First-principles data

rev-vdW-DF2 run on CH3CH2CH2 adsorbed on the Cu(111) surface (remark: this method missed its lab check) finished: formation energy with CH4(g) and H2(g) as reference states = 2.17 eV
HSE06 run on Ge, nitrogen-vacancy complex (N_Ge–V_Ge), total magnetization (μB): 1 for q = 0, 0 for q = -1 (remark: the spin is unsure; depends on the cell's size; such barriers missed their lab check, and real ones can be far lower) finished: E_b (Marcus), hole capture, q = -1 = 0.00 eV
a collision-limit estimate on ωB97M-V//PBE0-D3(BJ) run on the gas-phase reaction SnCl3(iPr-amd) → SnCl3 + iPr-amd, iPr-amd: N,N'-diisopropylacetamidinato (remark: not checked against measurements) finished: upper bound on log10(k∞/s⁻¹) at 200 °C = -15.5, upper bound on log10(k∞/s⁻¹) at 300 °C = -9.2, upper bound on log10(k∞/s⁻¹) at 400 °C = -4.7
rev-vdW-DF2 run on adlayer of SiCl on the Si termination of Mo5Si3(110), cell cross-section 1.01 nm^2 finished: Φ at 8.0 adsorbates per nm² = 5.62 eV, mean net charge per adsorbate from Bader analysis, coverage 8.0 per nm² = -0.05 e, Φ at 9.0 adsorbates per nm² = 5.60 eV, mean net charge per adsorbate from Bader analysis, coverage 9.0 per nm² = -0.01 e
r2SCAN on r2SCAN+rVV10 geometries run on CH2-bridged OSG (SiCOH) with CH2 at 25% of the bridging sites (modeled as Si32C16O48H32), one HF molecule, in the ring of 9 Si, 1 C and 8 O forming one cell's limiting constriction, whose centre lies 2.17 Å from the nearest atom of the undistorted network, shortest contact 1.57 Å for H···O (remark: not checked against measurements; the glass is a bond-switching model) finished: E_TS − E_gas for permeation (TS: highest point of the easiest path through the glass, gas: free-gas reference state) = 0.11 eV, energy barrier for diffusion along the easiest path through the glass (highest point minus lowest-energy site) = 0.55 eV
rev-vdW-DF2 run on reaction CHCHC* + O* → CCHC* + OH* on the Rh(211) surface (remark: this method missed its lab check; a much lower path may exist) finished: E_a relative to separately adsorbed reactants = 1.54 eV
optB86b-vdW on r2SCAN geometries run on W (Pm-3n), Co migration by the interstitial mechanism (remark: not checked against measurements) finished: dissolution energy of Co at the rate-limiting saddle point (reference: bulk cobalt) = 5.00 eV
r2SCAN + T-matrix and Boltzmann transport run on BN (F-43m), La on B's site, neutral, 1e20 defects/cm³ (remark: this method missed its lab check) finished: κ_lat at room temperature with the defects modeled as pure mass disorder = 324 W/m·K, lattice thermal conductivity at room temperature with defect scattering from force-constant changes only = 325 W/m·K